DFT results

| Crystal | Space group | Functional | Calculated smallest direct gap [eV] |
|---|---|---|---|
| Cu8O2SeS | F-43m, #216 | rev-vdW-DF2 | 1.155 |